First-principles data

[RPBE] Ti diffusion along the Σ19 (331)[1-10] symmetric tilt grain boundary in fcc Al (remark: the same calculation in r2SCAN missed its lab check): relative stability of substitutional Ti (energy above the lowest-energy Ti state there) = 0.00 eV, energy difference between the substitutional Ti–vacancy pair on Al sites and the most stable state of Ti there = 0.45 eV, relative energy of the Ti interstitial or interstitialcy, referenced to the most stable Ti state there = 0.34 eV
[RPBE] titanium diffusion along the (20-21)[1-210] symmetric tilt grain boundary in hexagonal close-packed ruthenium (remark: the same calculation in r2SCAN missed its lab check): relative stability of substitutional Ti (energy above the lowest-energy Ti state there) = 0.00 eV, energy difference between the substitutional Ti–vacancy pair on Ru sites and the most stable state of Ti there = 1.26 eV